Computed values

Calculations on Au8In (I4/mmm) with LDA (VWN) (remark: doubtful) yield a density of states N(E) averaged over approximately E_F ± 0.2 eV of 0.340 states/eV per atom.

With DFT-r2SCAN, we obtain for Pd4Ca2As3Sb (P-4m2) a density of states N(E) averaged over approximately E_F ± 0.2 eV of 0.467 states/eV per atom.

With MS2, we obtain for YBi (Pm-3m) a density of states N(E) averaged over approximately E_F ± 0.2 eV of 1.064 states/eV per atom.

With optB86b-vdW, we obtain for FeVAs2 (Pmc2_1) a density of states N(E) averaged over approximately E_F ± 0.2 eV of 0.942 states/eV per atom, a spin polarization around the Fermi energy of 7.94 % and a largest single-site spin moment (m_max) of 1.467 μB.